{"formula": "aqueous conversion of [TaO(NH3)(OH)3(H2O)] (distorted octahedral, singlet) to [Ta(NH3)(OH)5] (octahedral, singlet)", "case": "balanced with H2O(l)", "xc": "LC-ωPBE-D3(BJ)/SMD//B3LYP-D4 with no outer waters", "remark": "not checked against measurements", "standard Gibbs energy change at 25 °C [kJ/mol]": -9.7}
{"formula": "aqueous conversion of [W(OH)5(H2O)]⁻ (distorted octahedral, triplet) to [W(OH)5]⁻ (trigonal bipyramidal, triplet)", "case": "balanced with H2O(l)", "xc": "ωB97M-V/SMD//B3LYP-D4 with no outer waters", "remark": "not checked against measurements", "standard Gibbs energy change at 25 °C [kJ/mol]": -3.0}